Simulation summary

## OH-terminated amorphous SiO2 (4.1 OH nm⁻²), reaction OH* + aniline → NHPh* + H2O, slab cell with a surface area of 1.45 nm²
HSE06-D3(BJ)//r2SCAN+rVV10 results
remark: not checked against measurements; one patch of a glass that a learned potential made; the gaseous product is hardly bound there; the slab has a lower form
reaction energy to the adsorbed products, relative to the separated reactants: 0.52 eV

## OH-terminated amorphous Al2O3 (7.2 OH nm⁻²), reaction Mo(cht)(CO)3 → Mo(cht)(CO)2* + CO (Mo(cht)(CO)3 = tricarbonyl(cycloheptatriene)molybdenum), slab cell with a surface area of 1.11 nm²
rev-vdW-DF2//r2SCAN+rVV10 results
remark: not checked against measurements; one patch of a glass that a learned potential made; the slab has a lower form
reaction energy to the adsorbed products, relative to the separated reactants: -0.07 eV
ΔE_rxn (separated reactants → separated products): 0.20 eV
desorption energy of the gaseous by-product: 0.28 eV

## bare (110) face of tungsten, reaction MoOF4 → MoOF3* + F*, slab cell with a surface area of 1.13 nm²
RPBE//r2SCAN+rVV10 results
remark: not checked against measurements; other bonds change too
reaction energy to the adsorbed products, relative to the separated reactants: -2.75 eV

## a-HfSiO4, reaction Hf-O + H2 → Hf-H + H-O of one molecule with one Hf-O bond, minimum over the sampled bonds of this type
PBE0-D3(BJ) on r2SCAN+rVV10 geometries results
remark: the same calculation in r2SCAN+rVV10 missed its lab check on reaction energies; a learned potential made the glass; the search is unsure in glasses with a metal; the attacked bond doesn't fully break
energy change on reaction, starting from the free gas and the gas-free glass (negative when favoured): 0.08 eV

## reaction AlH(N(CH3)2)* → Al(N(CH3)2)* + H* on Al-terminated θ-CuAl2(001)
r2SCAN+rVV10//rev-vdW-DF2 results
remark: this method puts whole depositions too far uphill
ΔEr (each adsorbed species calculated separately): 0.54 eV

## CHCHCHCCCH(ads) → CHCHCHCC(ads) + CH(ads) on hexagonal MoSi2(10-11) (Si termination)
RPBE//rev-vdW-DF2 results
remark: not checked against measurements
ΔEr (each adsorbed species calculated separately): -0.12 eV

## surface dissociation step SiHCl2* + * → SiHCl* + Cl* on Co/Si-terminated CoSi(100)
optB88-vdW//rev-vdW-DF2 results
remark: not checked against measurements
ΔEr (each adsorbed species calculated separately): 0.11 eV

## Mo(110) with 5.4 Cl/nm² on the terrace, etch step *MoOCl3 + *Cl → MoOCl4(g) (the Mo is an adatom, and takes Cl from the terrace), A = 1.12 nm² per surface cell
r2SCAN+rVV10 results
remark: not checked against measurements
energy change of reaction through to fully separated products: 6.34 eV
reaction energy to the adsorbed products, before desorption: 0.82 eV
product desorption energy: 5.52 eV
reaction energy to the most stable adsorbed product state found: 0.36 eV
negative of the adsorption energy of the gaseous product in its most stable adsorbed form found: 5.99 eV

## reaction TiCpCl3* + H* → TiCpCl2* + HCl* on Al-terminated Al3Ti(110)
r2SCAN+rVV10//rev-vdW-DF2 results
remark: this method puts whole depositions too far uphill; may include the slab's own magnetism
ΔEr (each adsorbed species calculated separately): 0.54 eV

## the reaction CH3CH2CH2CH* → CH3CH2CH2C* + H* on Ru(10-11)
r2SCAN+rVV10//rev-vdW-DF2 results
remark: not checked against measurements
ΔEr (each adsorbed species calculated separately): -1.08 eV

## pristine TiN(100), reaction [C2H3O2]* + MoF6 → F* + [C2H3O2]MoF5* at a full inhibitor layer of acetic acid (bound by AcOH → C2H3O2* + ½ H2; 5.6 per nm²), less one molecule per cell,, slab cell with a surface area of 1.78 nm²
rev-vdW-DF2//r2SCAN+rVV10 results
remark: not checked against measurements; other bonds change too
reaction energy to the adsorbed products, relative to the separated reactants: -1.38 eV

## otherwise H-saturated Si(001)(2×1), reaction GeH3* + H* → GeH2* + H2(g) (elimination from an adsorbed fragment; the group's H leaves with the other site's H) at the two atoms of one dimer (Ge-GeH3 and Ge-H), lateral cell area of 2.36 nm²
HSE06-D3(BJ)//r2SCAN+rVV10 results
remark: not checked against measurements
energy of reaction to the separated products, best of the sites examined: 1.19 eV

## O-O bond scission in adsorbed O2 to give 2 O* on Ir(111)
optB88-vdW//rev-vdW-DF2 results
remark: not checked against measurements
ΔEr (each adsorbed species calculated separately): -2.37 eV

## 4H-SiC(000-1) with bilayer-height steps and H termination away from the reaction site, reaction CH3* → CH2* + H* (decomposition of an adsorbed fragment; the group's H moves to a surface Si atom that is two bonds from its site) at two neighbouring atoms of a step's edge (Si-CH3 and bare Si), lateral cell area of 2.62 nm²
RPBE//r2SCAN+rVV10 results
remark: not checked against measurements
E_rxn: 0.61 eV

## scission of surface-bound CH2NCC into surface-bound CH2 and CCN on the Ni/Si termination of NiSi(111)
rev-vdW-DF2 results
remark: not checked against measurements
ΔEr (each adsorbed species calculated separately): -0.79 eV

## formation of Ta(CH3O)3* and an adsorbed nitrogen atom from Ta(CH3O)3N* on nitrogen-terminated ε-TaN(10-11)
RPBE//rev-vdW-DF2 results
remark: this method puts whole depositions too far uphill
ΔEr (each adsorbed species calculated separately): 0.74 eV